Relaxed structures from a DFT study of these cases:
- HfCl4 adsorbed on a full inhibitor layer of octylphosphonic acid (bound by OctPO3H2 + OH* → PC8H18O3* + H2O; 4.1 per nm²) on amorphous SiO2 with 4.1 OH per nm²
- the reaction [C8H17O3P]H* + HfCl4 → [C8H17O3P]HfCl3* + HCl at a full inhibitor layer of octylphosphonic acid (bound by OctPO3H2 + OH* → PC8H18O3* + H2O; 4.1 per nm²) on amorphous SiO2 with 4.1 OH per nm²
- HfCl4 adsorbed on a full inhibitor layer of octylphosphonic acid (bound by OctPO3H2 + OH* → PC8H18O3* + H2O; 4.1 per nm²), less one molecule per cell, on amorphous SiO2 with 4.1 OH per nm²
- the reaction O-H* + HfCl4 → O-HfCl3* + HCl at a full inhibitor layer of octylphosphonic acid (bound by OctPO3H2 + OH* → PC8H18O3* + H2O; 4.1 per nm²), less one molecule per cell, on amorphous SiO2 with 4.1 OH per nm²
- the reaction [C8H17O3P]H* + HfCl4 → [C8H17O3P]HfCl3* + HCl at a full inhibitor layer of octylphosphonic acid (bound by OctPO3H2 + OH* → PC8H18O3* + H2O; 4.1 per nm²), less one molecule per cell, on amorphous SiO2 with 4.1 OH per nm²

They can include metastable forms and reference structures, such as a clean host or a free molecule. Learned potentials proposed many of the starting structures, and made any amorphous part.

A slab (C48H114O72P6Si29), relaxed in r2SCAN+rVV10 with the first 34 atoms held:
269
Lattice="12.0481 0 0 -0.1842 12.0409 0 0 0 35" pbc="T T F"
H 6.495 8.504 6
H 1.397 2.37 6.221
H 5.891 4.253 6.189
H 11.44 11.547 6.236
O 0.269 11.591 6.618
O 0.771 2.226 6.933
O 8.161 3.645 7.092
H 10.633 4.226 7.212
Si 6.606 3.958 7.436
Si 6.571 8.685 7.449
Si 0.771 0.764 7.654
O 7.192 10.182 7.743
H 2.94 4.14 7.884
Si 9.444 3.98 8.027
O 5.941 2.668 8.147
O 7.549 7.546 8.092
O 5.076 8.57 8.086
O 2.237 0.405 8.21
O 6.488 5.182 8.481
O 9.145 0.083 8.704
O 11.695 0.874 8.784
O 9.067 5.368 8.81
O 3.884 10.753 8.875
O 9.703 2.679 8.951
Si 7.654 6.183 8.968
Si 7.948 10.878 9.001
Si 3.326 0.06 9.346
Si 10.2 1.178 9.301
Si 4.285 9.267 9.312
O 8.806 9.659 9.647
O 2.968 8.441 9.835
O 6.863 11.426 10.101
O 5.329 9.28 10.562
O 2.308 11.819 10.685
Si 2.989 4.295 9.331
O 2.93 5.886 9.491
O 4.47 1.172 9.667
Si 5.36 2.531 9.686
O 4.373 3.765 9.976
O 1.788 3.556 10.135
O 7.346 6.427 10.546
Si 2.824 7.031 10.596
O 10.284 1.07 10.906
O 6.471 2.653 10.902
Si 9.218 9.473 11.204
O 1.393 6.861 11.34
O 10.721 9.977 11.427
O 11.703 3.235 11.524
O 4.137 7.016 11.563
O 9.005 3.169 11.743
Si 1.272 3.314 11.654
O 8.998 7.978 11.74
Si 7.112 11.462 11.69
Si 10.412 2.354 11.896
Si 4.95 8.393 11.905
Si 7.663 7.081 11.994
Si 1.993 0.31 12.122
Si 7.579 2.463 12.088
O 8.258 10.421 12.082
O 7.823 0.865 12.153
O 1.958 1.939 12.221
O 0.292 11.861 12.295
O 6.394 7.995 12.505
O 1.618 4.6 12.596
O 5.823 11.077 12.59
Si 11.455 10.595 12.72
Si 1.109 6.138 12.776
O 3.896 9.206 12.84
O 7.95 6.064 13.203
O 0.334 9.382 13.234
O 11.616 6.179 13.323
O 2.697 11.603 13.262
O 10.641 1.832 13.396
O 7.336 2.821 13.686
O 1.867 7.16 13.807
O 10.397 11.198 13.813
Si 3.287 10.242 13.928
Si 5.878 11.174 14.212
Si 10.372 0.645 14.44
Si 1.092 8.497 14.359
O 6.265 0.669 14.514
O 4.053 4.857 14.485
O 7.132 10.237 14.707
H 3.129 4.67 14.81
Si 7.937 6.362 14.839
Si 11.063 6.665 14.794
O 9.527 7.04 14.805
Si 7.452 1.688 14.861
O 6.299 5.722 14.913
O 2.239 9.49 14.916
O 4.524 10.653 14.878
O 8.862 0.886 14.988
O -0.075 7.928 15.327
O 7.299 7.832 15.447
O 1.656 4.51 15.505
O 11.487 0.846 15.612
P 4.983 5.401 15.615
H 4.441 7.724 15.652
H 9.783 9.471 15.67
O 11.356 5.477 15.893
P 7.456 9.282 15.895
O 8.428 5.262 16.005
H 3.152 6.712 16.27
C 4.233 6.879 16.316
O 7.044 2.151 16.383
P 0.556 4.697 16.475
C 9.066 9.681 16.462
H 9.068 10.764 16.618
O 5.145 4.382 16.733
H 4.676 2.883 16.833
H 2.136 0.132 17.035
P 11.845 0.168 17.008
O 4.632 1.891 17.02
H 10.923 3.399 16.99
O 11.95 3.378 16.975
O 6.412 9.496 17.004
O 11.628 10.741 16.996
O 9.457 3.297 17.135
O 5.957 11.907 17.144
H 6.182 10.493 17.159
P 6.054 1.337 17.342
H 1.578 1.791 17.265
P 8.666 4.556 17.362
H 6.433 4.378 17.464
C 1.401 0.757 17.551
H 3.806 9.149 17.605
H 10.298 1.594 17.686
H 1.506 6.52 17.704
C 4.681 7.18 17.747
H 10.487 8.758 17.74
H 5.755 7.379 17.754
H 8.904 7.987 17.804
C 9.415 8.953 17.768
O 10.732 0.772 17.978
O 7.281 4.388 18.048
C 1.096 5.54 17.963
H 10.33 6.124 18.141
H 3.05 4.624 18.168
H 4.535 6.288 18.362
C 3.932 8.366 18.36
C 9.502 5.573 18.587
H 0.219 5.717 18.592
H 2.919 8.044 18.63
C 2.113 4.683 18.73
H 1.734 3.658 18.809
H 8.191 0.406 18.897
H 9.5 10.775 18.859
C 6.471 1.7 19.035
H 8.572 2.109 18.965
H 8.777 6.305 18.951
C 9.064 9.782 18.999
C 1.503 0.551 19.072
H 7.977 9.915 19.056
H 3.355 11.906 19.105
H 5.449 9.608 19.249
H 6.229 2.731 19.292
H 0.898 11.614 19.333
C 7.914 1.346 19.382
H 3.371 1.587 19.365
H 10.747 4.002 19.394
C 2.925 0.618 19.615
H 5.781 1.049 19.58
H 0.875 1.295 19.578
C 4.623 8.973 19.586
C 9.965 4.683 19.747
H 11.435 8.274 19.715
H 11.539 10.002 19.919
H 9.132 4.046 20.068
C 2.361 5.218 20.134
H 2.669 6.268 20.081
H 5.866 7.28 20.069
H 3.918 9.638 20.101
C 9.583 9.216 20.318
C 11.103 9.097 20.36
H 4.396 4.595 20.492
H 9.124 8.241 20.528
H 10.015 0.155 20.639
H 11.282 6.138 20.644
C 5.186 7.969 20.584
H 1.413 5.207 20.687
H 3.196 3.35 20.798
C 8.157 1.216 20.879
H 10.203 1.875 20.852
C 3.398 4.422 20.917
C 10.47 5.467 20.948
H 4.381 7.347 20.996
C 2.977 0.387 21.123
H 1.607 9.421 21.131
H 9.257 9.88 21.129
H 4.792 11.631 21.145
C 9.629 1.01 21.207
H 1.323 7.701 21.217
H 7.568 0.379 21.274
H 9.671 6.116 21.327
H 6.676 9.341 21.306
H 7.789 2.114 21.396
H 2.28 11.486 21.361
H 4.886 1.303 21.512
H 2.402 1.171 21.636
C 4.39 0.341 21.691
H 11.73 3.882 21.677
C 1.127 8.645 21.739
C 5.949 8.631 21.724
C 11.672 8.896 21.759
H 7.358 7.036 21.98
C 10.954 4.556 22.068
H 11.166 8.057 22.254
H 5.26 9.229 22.337
H 10.13 3.907 22.391
C 3.397 4.756 22.404
H 11.453 9.781 22.37
H 11.686 12.02 22.401
H 3.548 5.834 22.538
C 6.68 7.629 22.607
C 9.898 0.798 22.689
H 11.847 1.698 22.725
H 2.4 4.539 22.811
H 4.352 2.913 22.915
H 5.443 4.286 22.899
H 0.318 5.917 22.939
C 11.384 0.747 23.017
H 5.954 6.919 23.02
H 9.23 11.91 23.02
H 2.844 8.445 23.062
C 1.765 8.61 23.12
C 4.446 0.026 23.179
C 4.435 3.968 23.196
H 6.284 11.335 23.185
H 9.429 1.604 23.269
C 11.504 5.319 23.262
H 8.214 8.975 23.336
H 3.791 11.091 23.361
H 6.324 0.996 23.57
H 10.749 6.036 23.604
C 5.861 0.016 23.743
H 3.844 0.757 23.732
H 1.339 7.812 23.735
C 7.466 8.284 23.734
H 1.601 9.552 23.651
H 0.538 3.633 24.03
H 1.468 11.815 24.205
H 7.988 7.546 24.347
C 11.922 4.416 24.415
H 6.806 8.856 24.392
C 11.673 0.478 24.487
H 1.54 1.49 24.574
C 4.282 4.083 24.711
C 1.112 0.509 24.804
H 11.037 3.895 24.804
H 3.866 6.221 24.807
H 11.069 11.545 24.765
H 3.271 3.758 24.987
H 11.147 1.221 25.098
H 5.56 5.801 25.054
H 4.969 3.38 25.194
H 1.497 5.605 25.166
C 5.715 11.721 25.226
C 4.534 5.483 25.257
H 5.27 10.741 25.415
H 11.53 7.035 25.515
C 0.576 5.152 25.552
H 6.736 11.704 25.611
H 5.333 0.413 25.808
H 1.313 0.297 25.856
C 11.768 6.228 26.21
H 0.89 4.425 26.308
H 4.382 5.521 26.337
H 10.823 5.81 26.568
H 0.232 6.672 27.064

A slab (C48H114O72P6Si29), relaxed in r2SCAN+rVV10 with the first 34 atoms held:
269
Lattice="12.0481 0 0 -0.1842 12.0409 0 0 0 35" pbc="T T F"
H 6.495 8.504 6
H 1.397 2.37 6.221
H 5.891 4.253 6.189
H 11.44 11.547 6.236
O 0.269 11.591 6.618
O 0.771 2.226 6.933
O 8.161 3.645 7.092
H 10.633 4.226 7.212
Si 6.606 3.958 7.436
Si 6.571 8.685 7.449
Si 0.771 0.764 7.654
O 7.192 10.182 7.743
H 2.94 4.14 7.884
Si 9.444 3.98 8.027
O 5.941 2.668 8.148
O 7.549 7.546 8.092
O 5.076 8.57 8.086
O 2.237 0.405 8.21
O 6.488 5.182 8.481
O 9.145 0.083 8.704
O 11.695 0.874 8.784
O 9.067 5.368 8.81
O 3.884 10.753 8.875
O 9.703 2.679 8.951
Si 7.654 6.183 8.968
Si 7.948 10.878 9.001
Si 3.326 0.06 9.346
Si 10.2 1.178 9.301
Si 4.285 9.267 9.312
O 8.806 9.659 9.647
O 2.968 8.441 9.835
O 6.863 11.426 10.101
O 5.329 9.28 10.562
O 2.308 11.819 10.685
Si 3.006 4.3 9.325
O 3.007 5.896 9.461
O 4.468 1.169 9.66
Si 5.36 2.524 9.682
O 4.378 3.76 9.979
O 1.796 3.601 10.141
O 7.359 6.418 10.557
Si 2.821 7.024 10.567
O 10.273 1.072 10.903
O 6.462 2.643 10.894
O 1.37 6.812 11.247
Si 9.21 9.471 11.206
O 11.681 3.249 11.444
O 10.708 9.988 11.43
Si 1.241 3.319 11.64
O 4.114 7.023 11.587
O 8.978 3.19 11.696
O 8.998 7.978 11.747
Si 7.107 11.469 11.696
Si 10.389 2.385 11.857
Si 4.959 8.413 11.91
Si 7.683 7.059 12.02
Si 1.981 0.307 12.121
O 7.827 0.871 12.149
Si 7.571 2.468 12.077
O 8.234 10.406 12.08
O 1.923 1.94 12.203
O 0.293 11.839 12.301
O 6.381 7.956 12.507
O 1.542 4.596 12.614
O 5.824 11.101 12.614
Si 1.041 6.146 12.698
Si 11.405 10.615 12.742
O 3.906 9.218 12.841
H 4.324 5.798 12.966
O 7.988 6.075 13.245
O 11.552 6.218 13.218
O 0.207 9.382 13.331
O 2.693 11.607 13.263
O 10.622 1.908 13.361
O 4.229 5.085 13.625
O 7.314 2.846 13.66
O 1.813 7.179 13.703
O 10.331 11.274 13.77
Si 3.282 10.246 13.936
Si 5.883 11.206 14.243
Si 10.364 0.724 14.413
Si 1.045 8.475 14.372
O 6.253 0.704 14.55
O 7.143 10.282 14.733
Si 11.112 6.517 14.777
Si 7.443 1.738 14.863
O 6.298 5.744 14.895
Si 7.939 6.331 14.918
O 9.58 6.852 14.911
O 2.224 9.46 14.883
O 4.518 10.666 14.885
O 8.861 0.957 14.968
P 4.839 5.344 15.056
H 4.195 7.612 15.17
O -0.04 7.783 15.363
O 7.361 7.875 15.382
O 11.534 0.929 15.506
H 9.839 9.478 15.457
O 11.66 5.203 15.601
H 2.126 0.681 15.785
O 4.646 4.087 15.848
H 2.939 6.556 15.785
C 4.013 6.746 15.817
P 7.549 9.303 15.879
O 8.264 5.378 16.256
C 9.208 9.686 16.322
O 7.095 2.253 16.372
H 9.232 10.768 16.483
H 4.671 2.662 16.612
O 11.809 10.755 16.694
P 0.078 0.177 16.786
C 1.806 0.673 16.832
H 2.193 4.501 16.801
H 5.842 4.326 16.951
P 11.864 4.702 17.088
H 3.948 9.11 17.06
O 6.576 9.501 17.056
H 3.454 11.633 17.131
H 1.904 1.702 17.187
O 4.777 1.848 17.176
C 4.489 7.049 17.239
H 5.574 7.169 17.229
H 6.394 10.498 17.25
O 6.236 11.96 17.214
O 11.424 3.318 17.265
P 6.252 1.385 17.43
H 10.798 8.969 17.495
C 1.533 4.917 17.569
H 9.382 7.917 17.559
C 9.711 8.959 17.573
H 2.023 10.739 17.599
C 2.492 11.726 17.637
P 7.893 4.901 17.72
H 1.761 5.986 17.66
H 11.225 1.799 17.849
O 6.34 4.604 17.757
C 3.873 8.323 17.812
H 4.287 6.195 17.89
H 11.383 6.652 17.919
O 11.306 0.81 17.967
O 11.052 5.745 17.987
H 2.796 8.178 17.982
O 8.764 3.811 18.168
H 7.519 7.189 18.456
H 1.608 3.118 18.734
H 9.566 10.702 18.815
C 1.721 4.191 18.91
H 3.888 4.293 18.947
C 7.945 6.273 18.875
C 9.289 9.642 18.871
H 7.841 2.124 18.951
H 8.2 9.603 18.975
H 4.764 9.866 19.036
C 2.936 0.071 19.089
H 3.541 0.983 19.111
C 6.789 1.844 19.063
H 9.001 6.442 19.079
C 4.55 8.794 19.113
H 5.53 8.313 19.206
H 6.273 2.767 19.338
H -0.077 9.169 19.359
H 3.372 11.325 19.53
C 3.041 4.444 19.627
H 0.903 4.463 19.588
H 0.743 11.589 19.65
H 1.263 1.247 19.817
H 6.886 11.873 19.809
C 1.7 0.253 19.963
H 3.084 5.49 19.955
H 6.14 5.931 20.014
C 6.622 0.774 20.142
H 9.802 7.928 20.055
C 9.934 9.01 20.1
C 7.222 5.897 20.177
H 0.991 7.059 20.208
H 5.562 0.567 20.33
H 2.747 8.953 20.283
C 11.408 9.331 20.289
H 7.466 4.862 20.443
C 3.768 8.564 20.4
H 3.456 2.516 20.479
H 11.496 10.398 20.503
H 3.664 7.488 20.596
H 11.423 6.576 20.692
C 3.165 3.511 20.83
H 7.437 7.858 21.04
H 9.399 9.333 21.001
C 0.285 7.07 21.05
H 8.351 1.454 21.216
H 2.173 3.382 21.284
C 7.611 6.813 21.328
C 2.002 0.038 21.441
C 7.296 1.244 21.426
C -0.011 8.521 21.418
H 4.43 10.328 21.428
H 5.131 4.106 21.506
H 8.69 6.727 21.503
H 5.484 8.951 21.648
C 4.428 9.243 21.596
H 2.108 11.031 21.588
H 2.878 0.632 21.732
H 6.855 2.202 21.733
H 0.923 8.996 21.736
C 4.125 3.965 21.919
H 1.082 5.246 21.937
H 11.802 11.887 22.024
C 0.867 6.28 22.215
H 0.609 1.439 22.298
H 3.804 4.949 22.284
H 11.374 8.545 22.294
H 7.478 11.347 22.293
C 0.84 0.368 22.367
H 5.8 6.629 22.48
C 7.197 0.259 22.58
C 6.882 6.517 22.627
H 1.798 6.732 22.567
H 4.674 2.052 22.723
H 6.143 0.031 22.783
H 2.679 9.097 22.842
H 7.042 5.467 22.901
C 3.76 8.945 22.933
C 4.175 2.964 23.071
H 0.171 6.259 23.057
H 3.893 7.883 23.174
H 3.149 2.667 23.326
H 7.195 8.465 23.485
H 8.901 1.038 23.637
C 7.853 0.793 23.848
C 7.341 7.414 23.769
C 0.923 12.035 23.82
H 8.423 7.291 23.91
H 4.074 10.865 23.878
H 1.19 10.973 23.87
H 7.37 1.739 24.125
H 5.847 3.879 24.081
C 4.293 9.81 24.065
H 1.986 0.543 24.18
H 5.376 9.71 24.159
C 4.86 3.476 24.337
H 3.869 5.414 24.448
H 10.908 11.73 24.405
C 11.964 0.265 24.727
H 11.685 1.322 24.703
H 8.128 10.944 24.77
H 5.544 7.256 24.937
H 5.041 2.632 25.011
H 3.846 9.544 25.026
C 7.603 11.874 25.027
C 4.041 4.533 25.07
C 6.625 7.138 25.082
H 6.558 11.591 25.209
H 3.065 4.132 25.354
H 6.778 6.089 25.365
H -0.058 12.04 25.765
H 6.926 9.087 25.929
H 4.543 4.871 25.978
H 9.413 0.719 26.119
C 7.077 8.042 26.221
C 8.378 0.412 26.306
H 8.156 7.923 26.372
H 7.832 1.326 26.567
H 8.723 10.574 27.25
H 5.262 7.906 27.396
C 6.338 7.765 27.522
C 8.151 11.477 27.474
H 7.124 11.168 27.688
H 6.498 6.735 27.852
H 6.671 8.426 28.324
H 8.563 11.917 28.383

A slab (C48Cl3H113HfO72P6Si29), relaxed in r2SCAN+rVV10 with the first 34 atoms held:
272
Lattice="12.0481 0 0 -0.1842 12.0409 0 0 0 37.5" pbc="T T F"
H 6.495 8.504 6
H 1.397 2.37 6.221
H 5.891 4.253 6.189
H 11.44 11.547 6.236
O 0.269 11.591 6.618
O 0.771 2.226 6.933
O 8.161 3.645 7.092
H 10.633 4.226 7.212
Si 6.606 3.958 7.436
Si 6.571 8.685 7.449
Si 0.771 0.764 7.654
O 7.192 10.182 7.743
H 2.94 4.14 7.884
Si 9.444 3.98 8.027
O 5.941 2.668 8.148
O 7.549 7.546 8.092
O 5.076 8.57 8.086
O 2.237 0.405 8.21
O 6.488 5.182 8.481
O 9.145 0.083 8.704
O 11.695 0.874 8.784
O 9.067 5.368 8.81
O 3.884 10.753 8.875
O 9.703 2.679 8.951
Si 7.654 6.183 8.968
Si 7.948 10.878 9.001
Si 3.326 0.06 9.347
Si 10.2 1.178 9.301
Si 4.285 9.267 9.312
O 8.806 9.659 9.647
O 2.968 8.441 9.835
O 6.863 11.426 10.101
O 5.329 9.28 10.562
O 2.308 11.819 10.685
Si 3.01 4.289 9.328
O 2.961 5.885 9.479
O 4.465 1.177 9.663
Si 5.368 2.525 9.686
O 4.396 3.774 9.978
O 1.822 3.544 10.14
O 7.377 6.415 10.571
Si 2.799 7.024 10.579
O 10.316 1.092 10.9
O 6.482 2.635 10.89
Si 9.222 9.47 11.197
O 1.353 6.804 11.284
O 10.731 9.967 11.388
O 11.72 3.287 11.489
O 4.107 7.004 11.586
O 9.011 3.205 11.681
Si 1.287 3.3 11.653
O 9.02 7.979 11.736
Si 7.124 11.48 11.694
Si 10.423 2.404 11.856
Si 4.951 8.399 11.893
Si 7.693 7.086 12.034
Si 1.993 0.275 12.135
O 7.878 0.876 12.13
Si 7.608 2.471 12.063
O 8.228 10.39 12.069
O 1.917 1.906 12.227
O 0.329 11.756 12.348
O 6.374 7.971 12.486
O 1.685 4.579 12.602
O 5.836 11.179 12.629
H 4.791 5.59 12.735
Si 1.077 6.098 12.735
Si 11.407 10.54 12.737
O 3.917 9.216 12.821
O 5.217 4.875 13.244
O 10.643 1.888 13.349
O 11.621 6.001 13.345
O 7.989 6.216 13.336
O 2.739 11.599 13.259
O 0.125 9.271 13.36
O 7.391 2.836 13.655
O 1.807 7.157 13.733
O 10.276 11.21 13.688
Si 3.297 10.223 13.927
Si 10.392 0.653 14.343
Si 5.891 11.277 14.255
Si 1.004 8.434 14.427
O 6.258 0.768 14.633
H 4.703 7.356 14.655
O 7.194 10.409 14.747
P 5.296 5.048 14.813
O 2.222 9.432 14.835
O 8.907 0.903 14.933
Si 7.524 1.744 14.866
Si 11.247 6.261 14.935
O 4.545 10.659 14.868
H 3.33 6.307 14.968
Si 8.043 6.416 15.032
O 9.672 6.379 15.108
O 7.47 8.007 15.142
O 6.789 5.311 15.228
C 4.361 6.509 15.26
O 11.619 0.751 15.38
O -0.035 7.644 15.407
O 4.845 3.826 15.526
H 2.293 0.511 15.576
H 9.905 9.421 15.731
O 11.802 4.996 15.779
P 7.56 9.369 15.846
O -0.038 10.458 16.221
O 7.357 2.313 16.399
H 2.302 4.247 16.371
H 9.191 10.88 16.386
C 9.173 9.787 16.455
P 0.065 11.902 16.511
C 1.938 0.444 16.609
H 4.971 2.68 16.636
C 4.452 6.822 16.752
H 3.663 8.836 16.754
O 8.093 6.39 16.909
O 6.462 9.455 16.939
H 3.581 11.395 16.901
H 1.938 1.464 16.999
H 5.47 7.14 16.978
O 11.832 2.827 17.087
H 6.301 4.475 17.129
H 2.456 7.609 17.067
P 0.105 4.266 17.164
H 6.344 10.426 17.22
C 1.861 4.598 17.312
H 1.972 5.686 17.334
H 4.28 5.905 17.318
C 3.496 7.892 17.274
O 6.464 12.013 17.266
O 5.106 2.01 17.368
C 2.639 11.526 17.434
P 6.557 1.441 17.502
H 2.165 10.541 17.456
O 11.516 0.283 17.811
H 11.501 1.275 17.853
C 9.565 9.384 17.889
H 10.648 9.519 17.938
O 6.406 4.814 18.035
H 9.382 8.318 18.046
P 7.606 5.816 18.225
H 3.674 4.081 18.305
O 11.394 5.028 18.267
H 2.426 2.885 18.511
C 2.602 3.965 18.493
H 6.399 7.767 18.74
H 9.106 11.291 18.749
H 3.761 0.858 18.753
C 3.702 8.069 18.779
C 2.985 11.99 18.841
O 8.706 5.037 18.948
H 4.536 8.764 18.943
H 7.795 10.135 18.862
C 8.879 10.238 18.953
C 7.182 1.867 19.117
H 8.189 1.45 19.215
H 7.253 2.952 19.195
H 4.028 7.109 19.2
H 2.114 9.481 19.224
C 7.073 7.119 19.3
H 3.654 11.238 19.283
H 1.465 1.105 19.491
H 7.984 7.705 19.455
H 1.693 7.808 19.517
C 2.509 8.535 19.603
C 2.035 0.226 19.814
H 2.2 5.645 19.794
H 1.129 11.443 19.834
H 5.201 1.597 19.881
C 2.289 4.555 19.864
Hf 10.363 4.774 20.021
H 6.247 0.223 20.179
C 6.213 1.318 20.178
Cl 11.013 2.522 20.234
H 1.316 4.194 20.218
C 9.252 9.914 20.398
H 4.323 4.58 20.539
H 11.4 9.726 20.547
H 10.822 11.386 20.499
H 5.474 6.356 20.55
H 9.192 8.833 20.558
C 6.484 6.757 20.668
Cl 11.509 6.658 20.83
H 3.47 3.109 20.934
C 3.356 4.198 20.891
C 10.607 10.391 20.906
H 5.875 8.79 21.017
H 8.48 10.355 21.04
C 2.917 8.689 21.065
H 3.712 9.444 21.137
C 2.58 0.467 21.219
H 3.449 1.134 21.164
H 7.086 5.987 21.155
H 3.375 7.749 21.4
C 6.475 8.021 21.521
H 7.494 8.41 21.545
C 6.439 1.853 21.585
H 6.468 2.95 21.555
H 2.786 11.565 21.62
H 1.354 10.012 21.705
H 8.586 1.674 21.826
H 1.315 2.075 21.872
H 0.995 8.321 21.939
C 1.793 9.06 22.017
H 0.618 0.495 22.091
Cl 9.084 4.662 22.057
C 1.557 1.051 22.179
H 5.554 1.592 22.178
H 2.837 5.8 22.236
H 7.675 0.239 22.294
C 7.667 1.338 22.32
C 3.075 4.729 22.292
C 10.621 10.468 22.437
H 2.175 4.243 22.686
H 9.912 11.249 22.742
H 5.148 4.961 22.789
H 9.323 8.775 22.83
H 11.603 10.806 22.784
H 11.024 8.41 22.938
H 4.981 7.517 23.008
C 6.011 7.886 22.961
C 4.25 4.524 23.243
C 10.282 9.176 23.176
H 5.447 9.944 23.161
H 4.458 3.451 23.341
H 6.633 7.145 23.479
C 2.26 9.151 23.462
H 7.128 9.63 23.538
C 2.011 1.049 23.631
H 3.081 9.864 23.57
H 2.901 1.682 23.736
C 6.111 9.235 23.669
C 7.656 1.812 23.768
H 7.577 2.905 23.784
H 2.619 8.18 23.815
H 2.327 0.036 23.906
H 9.775 1.816 24.135
H 1.453 9.467 24.127
H 6.748 1.432 24.255
H 0.559 2.512 24.311
H 4.786 11.725 24.361
H 8.985 0.297 24.521
H 0.059 0.838 24.534
H 3.827 6.193 24.534
C 8.869 1.387 24.58
C 0.917 1.514 24.579
C 4.053 5.125 24.632
C 10.217 9.383 24.683
H 1.98 4.543 24.971
H 9.42 10.083 24.95
H 11.154 9.798 25.065
H 5 5.066 25.179
H 10.027 8.445 25.21
C 5.796 9.191 25.158
H 4.791 8.779 25.312
C 2.958 4.448 25.447
C 4.783 11.522 25.435
H 1.261 1.549 25.614
H 3.165 3.381 25.563
H 6.491 8.495 25.64
H 6.869 11.002 25.606
H 3.802 11.111 25.689
C 5.893 10.558 25.837
H 5.068 0.44 25.947
C 8.763 1.798 26.043
H 8.652 2.886 26.103
H 2.881 4.882 26.445
H 7.843 1.374 26.462
H 10.877 1.819 26.519
H 10.092 0.271 26.822
C 9.957 1.355 26.878
H 5.871 10.422 26.923
H 9.835 1.622 27.929
